Computed values

Crystal  Space group  System  Method  Remark  Result
in-plane diffusion of S in the Σ = 7 (321)[-111] symmetric tilt grain boundary of Rh (fcc)  -  -  GGA-PBEsol  the same calculation in r2SCAN missed its lab check  migration barrier of the pair of substitutional S and a vacancy on Rh sites (along [-111]) 1.06 eV; migration barrier of the pair of substitutional S and a vacancy on Rh sites (along [1-45]) 1.46 eV; migration barrier of the S interstitial or interstitialcy (along [-111]) 1.53 eV; migration barrier of the S interstitial or interstitialcy (along [1-45]) 2.04 eV
Y on Ta's site in amorphous Ta39Al14N47  -  mean over sites  r²SCAN  not checked against measurements; a learned potential made the glass  substitution energy (against bulk Y and bulk Ta) -0.50 eV
gaseous Ni(OAc)  -  name: (acetato)nickel  binary-encounter-Bethe (BEB) theory on G0W0 levels//ωB97X-D3(BJ)  not checked against measurements  total electron-impact ionization cross section at 50 eV 11.3 Å²; total electron-impact ionization cross section at 70 eV 12.5 Å²; total electron-impact ionization cross section at 100 eV 12.8 Å²; total electron-impact ionization cross section at 200 eV 11.2 Å²; total electron-impact ionization cross section at 500 eV 7.38 Å²; total electron-impact ionization cross section at 1000 eV 4.72 Å²
indium gallium zinc oxide  No. 10  tungsten-for-gallium substitution, Ga and Zn ordered in rows, charge +2, spin 1/2, about Cs symmetry, nucleus: In with 6 O at 2.15 to 2.32 Å, 3.73 Å from the atom with the most spin  DD-PBE0 on HSE06 geometries  sensitive to the k-mesh  quadrupole coupling eQVzz/h of ¹¹⁵In 221 MHz; net spin on the atom (in its Voronoi cell) 0.006 electrons
zircon (ZrSiO4)  -  hydrogen–hydrogen complex (H_i–H_i), charge +1, spin 1/2, about C1 symmetry, nucleus: O with 1 Si at 1.61 Å and 2 Zr at 2.17 to 2.20 Å, 2.17 Å from the atom with the most spin  HSE06  this charge is never the stable one; the sign means little, as η is near 1  quadrupole coupling eQVzz/h of ¹⁷O 2.74 MHz; field-gradient asymmetry η 0.90
amorphous HfO2 on monolayer WSe2  -  Hf atom (bonded to 7 O at 2.02 to 2.29 Å; 2.1 Å from the defect's centre; 2.3 Å into the amorphous HfO2 from the interface) at an O dangling bond (backed by one Hf) (charge +1; 0.3 Å into the amorphous HfO2 from the interface) in a stack  HSE06 ΔSCF on HSE06+D3(BJ) geometries  atoms' shifts narrowly missed their lab check; one small model of the interface; includes a wider rearrangement of the stack; atoms move off their sites; the frozen core made Hf's shifts 21% too large in test molecules  core-level Hf 4f binding-energy shift (relative to the same atom without the defect) 0.81 eV
amorphous indium gallium oxide with an atomic In:Ga ratio of 1:2  -  O atom (neighbours Ga at 1.79 Å (which has 4 O), Ga at 1.91 Å (5 O), In at 2.11 Å (5 O), In at 2.51 Å (6 O); 2.61 Å from the defect) at interstitial H (charge -1; as H on metal; nearest metals Ga at 1.6 Å, In at 2.5 Å, Ga at 2.7 Å, Ga at 2.8 Å and In at 3.5 Å)  r²SCAN  such values missed their lab check; a learned potential made the glass; usually not the lowest form at this charge; includes a lasting rearrangement of the glass  quadrupole coupling C_Q of ¹⁷O 3.00 MHz; field-gradient asymmetry η 0.74
Pb/Ta co-substituted anatase TiO2 with 1 Pb and 2 Ta on the Ti sublattice per 16 f.u.  -  lowest-energy config. found, stress σ = 0, s.g. P1  r2SCAN+rVV10  not checked against measurements  mean bond length of Ti 1.933 Å; effective coordination number of Ti 5.5; mean bond length of Ta 1.974 Å; effective coordination number of Ta 5.9; mean bond length of Pb 2.417 Å; effective coordination number of Pb 6
a shorted capacitor of polar (Pca21) Hf0.5Zr0.5O2 (001) between Ta-ended TaC(111) electrodes  -  8 cation planes thick, ordered alloy, rock-salt TaC strained to fit the film, abrupt single-domain model, polarization counted from cubic fluorite  r2SCAN+rVV10  not checked against measurements  out-of-plane electric field in the film (negative if it opposes the polarization) 4.3 MV/cm
adsorbed H2O on chd-precovered (1.2 nm⁻²) Ru(10-15)  -  1.69 nm² cell, chd: 1,3-cyclohexadiene  rev-vdW-DF2  this method missed its lab check on clean surfaces  adsorption energy (negative if bound) -0.66 eV
4H-carborundum  No. 186  sulfur–vacancy complex (S_C–Vac_Si), 4H polytype, charge -1, C1 but nearly Cs symmetry, atom: the defect's S, with 3 Si as neighbours  r²SCAN  -  single-atom (Einstein) wavenumber (stiffest axis, with all other atoms held) 403 cm-1; single-atom (Einstein) wavenumber (middle axis, with all other atoms held) 395 cm-1; single-atom (Einstein) wavenumber (softest axis, with all other atoms held) 309 cm-1
amorphous In-Zn oxide (In:Zn = 1:5)  -  O atom (bonded to 2 In and 2 Zn; 3.48 Å from the defect) at interstitial H (charge -1; as H on metal; nearest metals Zn at 1.7 Å, Zn at 1.7 Å, Zn at 2.1 Å, Zn at 2.6 Å and In at 3.1 Å)  HSE06 on r2SCAN geometries  such values missed their lab check; a learned potential made the glass; usually not the lowest form at this charge  quadrupole coupling C_Q of ¹⁷O 2.77 MHz